{"formula": "amorphous In-Ga mixed oxide with a molar In-to-Ga ratio of 3:1", "case": "O atom (bonded to 3 In and 1 Ga; 3.61 Å from the defect) at an O vacancy (charge +2; the missing O was bonded to 2 In and 2 Ga; nearest metals Ga at 2.3 Å, In at 2.3 Å, Ga at 2.4 Å, In at 2.6 Å and Ga at 3.4 Å)", "xc": "LAK on r²SCAN geometries", "remark": "such values missed their lab check; a learned potential made the glass; includes a lasting rearrangement of the glass", "¹⁷O quadrupolar coupling constant C_Q [MHz]": -2.54}
{"formula": "HfC", "sg": "Fm-3m", "case": "dissolved Ru, rich limits set by the pure elements or spontaneous vacancies, ignoring other compounds", "xc": "DFT (r2SCAN)", "remark": "this method missed its lab check", "Q (V_C mechanism, equilibrium, Hf-rich, from the most stable site) [eV]": 4.31, "activation energy for C-vacancy-mediated diffusion at equilibrium under C-rich conditions, referenced to the most stable site [eV]": 8.65}
{"formula": "hafnium zirconate", "sg": "Pc", "case": "lanthanum-vacancy pair (LaZr–VO), polar orthorhombic phase, Hf and Zr in alternate (001) planes, charge -1, on the O site with 2 Zr at 2.04 to 2.16 Å and 1 Hf at 2.13 Å, atom: O with 2 Hf at 2.09 to 2.21 Å, 1 Zr at 2.17 Å and 1 La at 2.48 Å, 2.5 Å from the defect", "xc": "r²SCAN ΔSCF", "remark": "such values missed their lab check", "O 1s binding energy shift with respect to the corresponding site in the pristine bulk [eV]": -0.51, "O 1s core-level binding energy shift relative to the average over O sites in the perfect crystal [eV]": -0.30, "initial-state contribution to the O 1s core-level shift relative to the same site in the perfect crystal [eV]": -0.48, "screening contribution to the O 1s binding-energy shift with respect to the corresponding site in the pristine crystal [eV]": -0.03}
{"formula": "Ge on Ga's site with added H near the interface of Si3N4 on the polar faces of GaN", "case": "3.2 Å into the GaN from interface 1, the Ga face, (0001), of GaN against Si3N4", "xc": "HISS", "remark": "one site in one model; not checked against measurements", "binding energy of H relative to a free H atom (positive if bound), charge state 0 before and after binding [eV]": 1.72, "binding energy relative to an isolated H atom with the Fermi level at the conduction band minimum of GaN (positive = bound) [eV]": 1.23}